DFT results

Formula  Symmetry  System  Functional  Remark  Result
MoWN2  P-6m2  +5.4% [11-20]/[0001] shear strain  PBE  -  mean nearest-neighbour distance 2.132 Å; smallest first-neighbour distance of tungsten 2.130 Å; d_max from W to its first coordination shell 2.255 Å
VTa3S7Se  P3m1  cell parameters taken from Ta3NbS7Se  PBE+D3(BJ)  -  mean nearest-neighbour distance 2.459 Å; mean distance d_avg of the 6 nearest atoms from the V site 2.393 Å
YAgF4  R-3m  on the lattice of ScAgF4  PBE  -  mean nearest-neighbour distance 2.241 Å; mean distance d_avg of the 8 nearest atoms from the Y site 2.230 Å
zinc germanium arsenide (ZnGeAs2)  R3m  +3.6% [1-100]/[0001] shear strain  r2SCAN  -  mean nearest-neighbour distance 2.420 Å; smallest first-neighbour distance of zinc 2.384 Å; d_max from Zn to its first coordination shell 2.539 Å
ZrHfBa2O6  P4/mmm  cell parameters taken from Pb2HfZrO6  r2SCAN  -  mean nearest-neighbour distance 2.239 Å; mean distance d_avg of the 4 nearest atoms from the Ba site 2.917 Å
PbRh  P6_3/mmc  cell parameters taken from RhSn  PBE  -  mean nearest-neighbour distance 2.701 Å; mean distance d_avg of the 6 nearest atoms from the Pb site 2.701 Å
magnesium metal (Mg)  Fm-3m  -  PBEsol  doubtful  mean nearest-neighbour distance 3.172 Å; mean distance d_avg of the 12 nearest atoms from the Mg site 3.172 Å
θ-Al2O3  C2/m  +1.6% uniaxial strain along [010], other dimensions held  LDA  -  mean nearest-neighbour distance 1.785 Å; smallest first-neighbour distance of oxygen 1.755 Å; d_max from O to its first coordination shell 2.005 Å
Ti2CS2  I4/mmm  +2.25% [110]/[001] shear strain  r2SCAN+rVV10  -  mean nearest-neighbour distance 2.230 Å; smallest first-neighbour distance of sulfur 2.536 Å; d_max from S to its first coordination shell 2.543 Å
Ti4Co5Ni  P4/mmm  +2.4% uniaxial strain along [100], other dimensions held  PBE  -  mean nearest-neighbour distance 2.544 Å; smallest first-neighbour distance of cobalt 2.506 Å; d_max from Co to its first coordination shell 3.074 Å
AlCu  R-3m  +2.4% biaxial strain in the (10-10) plane, other dimensions held  PBE  -  mean nearest-neighbour distance 2.652 Å; smallest first-neighbour distance of aluminum 2.652 Å; d_max from Al to its first coordination shell 2.849 Å
GaInY2O6  P-3m1  cell parameters taken from Sc2InGaO6  PBEsol  -  mean nearest-neighbour distance 2.069 Å; mean distance d_avg of the 5 nearest atoms from the Y site 2.055 Å
AlNi2As  Pmc2_1  +3% (100) biaxial strain, out-of-plane dimension fixed  PBEsol  -  mean nearest-neighbour distance 2.370 Å; smallest first-neighbour distance of aluminum 2.412 Å; d_max from Al to its first coordination shell 2.548 Å
PZT 50/50 (Pb2ZrTiO6)  I4mm  +2% (001) biaxial strain, out-of-plane dimension fixed  PBEsol  -  mean nearest-neighbour distance 2.059 Å; smallest first-neighbour distance of zirconium 1.929 Å; d_max from Zr to its first coordination shell 2.367 Å
ScInAl4N6  Cm  +1.5% biaxial strain in the (010) plane, other dimensions held  PBEsol  -  mean nearest-neighbour distance 1.952 Å; smallest first-neighbour distance of nitrogen 1.910 Å; d_max from N to its first coordination shell 2.203 Å
Hf2GeSiO8  Cmm2  +3.6% [001]/[100] shear strain  r2SCAN  -  mean nearest-neighbour distance 1.868 Å; smallest first-neighbour distance of oxygen 1.771 Å; d_max from O to its first coordination shell 2.091 Å
TiHf2Se6  -  ultrathin sheet, uniaxial strain of +2% in the sheet plane, transverse to the shortest primitive vector, no Poisson relaxation  PBEsol  -  mean nearest-neighbour distance 2.587 Å; vertical height h between the lowest and highest atoms 3.095 Å; smallest first-neighbour distance of selenium 2.564 Å; d_max from Se to its first coordination shell 2.655 Å
scandium aluminate (ScAlO3)  R3c  +1.6% (0001) biaxial strain, out-of-plane dimension fixed  LDA  -  mean nearest-neighbour distance 1.920 Å; smallest first-neighbour distance of oxygen 1.884 Å; d_max from O to its first coordination shell 2.183 Å
Ba2TiSnO6  P4mm  +1% biaxial strain in the (001) plane, other dimensions held  PBE  -  mean nearest-neighbour distance 2.165 Å; smallest first-neighbour distance of titanium 1.808 Å; d_max from Ti to its first coordination shell 2.018 Å
Mg4ScNbO8  I-4  on the lattice of Mg4AlNbO8  PBE  -  mean nearest-neighbour distance 1.896 Å; mean distance d_avg of the 4 nearest atoms from the Sc site 1.963 Å
AlSc3YN5  Cm  +1% (010) biaxial strain, out-of-plane dimension fixed  PBEsol  -  mean nearest-neighbour distance 2.158 Å; smallest first-neighbour distance of nitrogen 2.066 Å
ScBN2  R3m  on the lattice of InBN2  r2SCAN  -  mean nearest-neighbour distance 1.723 Å; mean distance d_avg of the 4 nearest atoms from the Sc site 2.045 Å
AgSr2O6I  Fm-3m  cell parameters taken from Ba2AgO6I  PBEsol  -  mean nearest-neighbour distance 2.169 Å; mean distance d_avg of the 12 nearest atoms from the Sr site 2.982 Å
ZnMgTe2  P3m1  +1.6% (0001) biaxial strain, out-of-plane dimension fixed  PBEsol  -  mean nearest-neighbour distance 2.696 Å; smallest first-neighbour distance of tellurium 2.652 Å; d_max from Te to its first coordination shell 2.821 Å